Simulation summary

Calculations on an added Ta atom in a-SiO2 (midgap Fermi level) with HSE06 on r²SCAN geometries (remark: not checked against measurements; a learned potential made the glass) yield a charge state with the lowest formation energy of 1 e.